DFT results

## H-covered Si(001)-2×1, strained by +3.0% in its plane, reaction GeH4(g) + H* → GeH3* + H2(g) (exchange with a surface group; the two bonds swap partners) at a surface Si atom, 2.51 nm² cell
HSE06-D3(BJ)//r2SCAN+rVV10 with a CCSD(T) cluster correction results
remark: not checked against measurements; a lower path may exist
activation energy with respect to the adsorbed reactant: 2.94 eV
transition state energy with respect to the isolated reactants: 2.66 eV
reverse reaction barrier relative to the adsorbed product state: 2.97 eV
overall activation energy, largest rise from any state to a later one, with desorption included: 2.94 eV

## a-SiO₂ (4.1 OH/nm²), reaction O-H* + HfCp(OMe)3 → O-Hf(OMe)3* + CpH (HfCp(OMe)3 = (cyclopentadienyl)trimethoxohafnium), 1.45 nm² cell
optB88-vdW//r2SCAN+rVV10 results
remark: r2SCAN+rVV10 missed its lab check on barriers; one patch of a glass that a learned potential made; the adsorbed and transition states count from slightly different forms of the surface; the reference surface relaxed to a lower form; the slab has a lower form
energy barrier with respect to the adsorbed state: 1.23 eV

## hydroxylated monoclinic HfO2(-111), with 2.3 terminal OH and 2.3 bridging OH per nm², reaction O-H* + (O)2Hf(NEtMe)2* → (O)3Hf(NEtMe)* + HNEtMe (later ligand exchange; following O-H* + Hf(NEtMe)4 → O-Hf(NEtMe)3* + HNEtMe and then O-H* + O-Hf(NEtMe)3* → (O)2Hf(NEtMe)2* + HNEtMe; the grafted Hf is bonded to three O of the surface), 1.31 nm² cell
r2SCAN+rVV10 results
remark: this method missed its lab check on barriers; a lower path may exist
activation barrier: 1.18 eV
reverse reaction barrier relative to the adsorbed product state: 0.47 eV
overall activation energy, largest rise from any state to a later one, with desorption included: 2.48 eV

## otherwise H-terminated GaN(0001) with one In atom substituted at the nearest equivalent top-layer site not bonded to the reaction site, reaction NH2* + H* → NH3(g) (recombinative desorption) at two neighbouring top atoms (Ga-NH2 and Ga-H), H on three top atoms in four, 1.05 nm² cell
RPBE//r2SCAN+rVV10 results
remark: r2SCAN+rVV10 missed its lab check on barriers
activation barrier: 1.21 eV
reverse reaction barrier relative to the adsorbed product state: 0.49 eV
overall activation energy, largest rise from any state to a later one, with desorption included: 1.83 eV

## bare W(110) slab, reaction MoO2Cl2 → MoO2Cl2* (between the inhibitors) at a full inhibitor layer of butylphosphonic acid (bound by BuPO3H2 → PC4H10O3* + ½ H2; 5.4 per nm²), less one molecule per cell,, 1.48 nm² cell
rev-vdW-DF2//r2SCAN+rVV10 results
remark: not checked against measurements; the adsorbed precursor is ionized, so this holds only at about one per cell; the inhibitors move aside, over an unknown barrier; the reference layer relaxed to a lower form; the top may be a constrained point on the way into the layer
energy barrier with respect to the adsorbed state: 0.76 eV

## clean Si(001)-2×1 with −3.0% in-plane biaxial strain, reaction Sn (adatom) + Si (top layer) → Sn (top layer) + Si (adatom) (an adatom's exchange into the top layer), 2.22 nm² cell
HSE06-D3(BJ)//r2SCAN+rVV10 results
remark: not checked against measurements
activation barrier: 1.65 eV
reverse activation energy: 1.02 eV

## H-terminated Si(001)-(2×1) with one subsurface Sb atom directly below the reaction site, reaction H* + H* → H2(g) (recombinative desorption) at the two atoms of one dimer (Si-H and Si-H), 2.36 nm² cell
RPBE//r2SCAN+rVV10 results
remark: r2SCAN+rVV10 missed its lab check on barriers; its electronic state is in doubt
activation barrier: 2.10 eV
reverse reaction barrier relative to the adsorbed product state: 1.12 eV

## amorphous Si₃N₄ surface with 4.3 NH₂ nm⁻² and 4.3 NH nm⁻², reaction N-H* + MoCl5 → N-MoCl4* + HCl at a full inhibitor layer of dichlorodimethylsilane (bound by SiMe2Cl2 + H* → SiC2H6Cl* + HCl; 2.6 per nm²), 1.16 nm² cell
optB88-vdW//r2SCAN+rVV10 results
remark: not checked against measurements; from a constrained structure, not a true saddle; its edge-sharing tetrahedra may be unusually reactive; its electronic state is in doubt; one patch of a glass that a learned potential made; the slab has a lower form
energy barrier with respect to the adsorbed state: 1.05 eV

## otherwise H-passivated 4H-SiC(0001̄) surface with bilayer-high steps, reaction SiH3CH3(g) → SiH2CH3* + H* (dissociative adsorption) at two neighbouring atoms of a step's edge (bare Si and bare Si), 2.62 nm² cell
rev-vdW-DF2//r2SCAN+rVV10 results
remark: r2SCAN+rVV10 missed its lab check on barriers; a barrierless path may exist; a spin crossing wasn't calculated; its electronic state is in doubt
activation energy with respect to the adsorbed reactant: -0.05 eV
reverse activation energy: 2.59 eV
effective energy barrier (largest climb from any state to any later state on the path): 0.00 eV

## β-ZrF₄(100) carrying one extra ZrF₄ formula unit, ligand transfer F* + TiCl4 → Cl* + TiFCl3, which hands Cl to the added Zr atom (originally bonded to 6 F), 1.54 nm² cell
rev-vdW-DF2//r2SCAN+rVV10 results
remark: r2SCAN+rVV10 missed its lab check on barriers; a higher saddle may lie on the way; a lower path may exist; the saddle may be that of another motion; this method's largest rise lies between other states
reaction barrier with respect to the adsorbed reactant: 0.03 eV
TS energy relative to separated reactants: -0.59 eV
reverse barrier from an intermediate: 0.08 eV
overall energy barrier, desorption included (largest energy rise from any state to any later state): 0.73 eV

## amorphous MoO₃, OH coverage 4.1 nm⁻² (native MoOx model), reaction HfCp(NMe2)3 → Hf(C5H5)(NMe2)2* + NMe2* (HfCp(NMe2)3 = (cyclopentadienyl)tris(dimethylamido)hafnium), 1.46 nm² cell
HSE06-D3(BJ)//r2SCAN+rVV10 results
remark: r2SCAN+rVV10 missed its lab check on barriers; a lower path may exist; an electron probably moves on adsorption; its electronic state is in doubt; one patch of a glass that a learned potential made; the path was followed in a higher electronic state
energy barrier with respect to the adsorbed state: 1.04 eV

## Si0.5Ge0.5(100), with OH on each dimer's Si and H on its Ge, on alternate sides of the row, etch step (*Ge)(*GeH)(*Si)Si(OH) + H2O(g) → (*GeH)(*Si)Si(OH)2 + *GeH (H2O breaking the Si-Ge back bond), at the Si that starts bonded to O at 1.66, Si at 2.36, Ge at 2.39 and Ge at 2.47 Å, whose 2.39 Å bond breaks, 1.22 nm² cell
HSE06-D3(BJ)//r2SCAN+rVV10 with a ωB97M-V cluster correction results
remark: r2SCAN+rVV10 missed its lab check on barriers; one random arrangement of the alloy
reaction barrier measured from the adsorbed initial state: 1.60 eV
barrier height relative to the separated reactants: 0.97 eV
reverse activation energy: 1.27 eV

## amorphous AlF3, ligand transfer F* + AlCl(CH3)2 → Cl* + AlF(CH3)2, which hands Cl to a top Al atom (originally bonded to 5 F), 1.39 nm² cell
RPBE//r2SCAN+rVV10 results
remark: r2SCAN+rVV10 missed its lab check on barriers; a higher saddle may lie on the way; a lower path may exist; one site of one small amorphous model; the barrier may be largely the molecule's release from another site
reaction barrier with respect to the adsorbed reactant: 0.86 eV
TS energy relative to separated reactants: -0.15 eV
activation energy of the reverse reaction, measured from the adsorbed products: 0.11 eV
overall energy barrier, desorption included (largest energy rise from any state to any later state): 1.13 eV

## bare Mo(110), reaction EtOH → OEt* + H* (by O-H scission; EtOH = ethanol), 1.12 nm² cell
RPBE//r2SCAN+rVV10 results
remark: r2SCAN+rVV10 missed its lab check on barriers
energy barrier with respect to the adsorbed state: 0.29 eV
TS energy relative to separated reactants: 0.16 eV

## a-Al₂O₃ (7.2 OH/nm²), reaction O-H* + PH2(tBu) → O-PH(tBu)* + H2 (PH2(tBu) = (tert-butyl)phosphine), 1.11 nm² cell
HSE06-D3(BJ)//r2SCAN+rVV10 results
remark: r2SCAN+rVV10 missed its lab check on barriers; a lower path may exist; one patch of a glass that a learned potential made; the slab has a lower form
energy barrier with respect to the adsorbed state: 2.65 eV
TS energy relative to separated reactants: 1.59 eV

## clean AlAs(110), reaction Ga (adatom) + Al (top layer) → Ga (top layer) + Al (adatom) (an adatom's exchange into the top layer), 1.36 nm² cell
rev-vdW-DF2//r2SCAN+rVV10 results
remark: not checked against measurements
activation barrier: 1.33 eV
reverse activation energy: 0.64 eV